Computed values

When CdMnTe₂ (P3̄m1, no. 164) is calculated with LDA (VWN), the DOS near E_F (about ±0.2 eV) is 0.687 states/eV per atom, the mean carrier speed at the Fermi energy is 3.608 10⁵ m/s, the spin polarization P close to the Fermi level is -11.60 % and the maximum site-projected spin moment is 3.834 Bohr magnetons.
When NbP (I41md) (+2% biaxial strain in the (001) plane) is calculated with MACE-MPA-0 (machine-learned potential), the V/N is 16 Å³/atom.
When CrMnTe2 (Pmma) (started as Pmc21) is calculated with DFT-PBEsol, the ΔE_f is 0.0 eV/atom.
We ran DFT-PBEsol on AgZr (R3̄m, no. 166) and found that its bulk modulus K is 104 GPa.
We ran DFT-HSE06 on alpha-Al2O3 (R-3c) and found that its computed minimum direct band gap is 7.694 eV. Experiment gives it a band gap of 8.7 eV (hR10, ceramic, >99% purity).
We ran DFT (LDA) on CoNi3Si8 (Pmmm) (-1% biaxial strain in the (001) plane) and found that its computed band-gap energy is 0.0 eV.
We ran PET-OMat-S (machine-learned potential) on CrF₁₂PtRb₄ (R3̄m, no. 166) and found that its V/N is 19 Å³/atom.
When BiGe₂S₈Sb₃ (C222, no. 21) is calculated with DFT-PBE, the lattice parameter along the a axis is 7.816 Å, the cell length b is 10.93 Å, the c is 7.820 Å, the mass density is 4.853 g/cc and the mean NN distance is 2.738 Å.
When As₃Nb₅P₃Ta (Cm, no. 8) (under +3.6% shear between [010] and [001]) is calculated with DFT-PBEsol, the DOS near E_F (about ±0.4 eV) is 0.269 states/eV per atom, the strain-induced change in total energy is 12.70 meV atom⁻¹ and the τ_shear is 6.917 GPa.
We ran DFT (LDA) on CrCS (Pmn21) (+1.6% biaxial strain in the (001) plane, other dimensions held) and found that its DOS near E_F (about ±0.2 eV) is 0.662 states/eV per atom, its strain-induced change in total energy is 6.013 meV atom⁻¹ and its mean in-plane stress (negative in compression) is 5.413 GPa.
When cubic BaSnO3 (Pm-3m) (-1.5% uniaxial strain along [001]) is calculated with DFT-PBE, the electron band mass is 0.13 m_0. Experimentally, BaSnO3 (cubic perovskite, Pm-3m) has an electron mass of 0.19 m_e (film, 1.6e+19 carriers per cm³, n-type doped).
We ran DFT-PBEsol on As₄BaCaMg₄ (P2/m, no. 10) ((001) in-plane biaxial strain of -1.6%) (remark: doubtful) and found that its mean electronic dielectric constant ε_∞ is 9.419 and its n_∞ (orientational average) is 3.069.
We ran HSEsol on N₁₁Na₃V₆ (P4bm, no. 100) and found that its computed minimum direct band gap is 2.035 eV.
We ran GFN1-xTB (tight binding) on 3R-MoSSe (R3m) (-1% biaxial strain in the (0001) plane) (remark: doubtful: it relaxed to a cell whose proportions differ from the given one's by over 8%) and found that its hole effective mass (harmonic mean over directions) is 1.217 m_0, its strain-induced change in total energy is 2.033 meV atom⁻¹ and its mean in-plane stress (negative in compression) is -1.754 GPa.
We ran DFT-PBE on Cl₆CsRbSr₂ (Amm2, no. 38) ((001) in-plane biaxial strain of -1%) and found that its V/N is 34 Å³/atom.
When O₅TaV (Cmmm, no. 65) (in the TaNbO₅ lattice) is calculated with DFT-PBEsol, the DOS near E_F (about ±0.4 eV) is 0.210 states/eV per atom.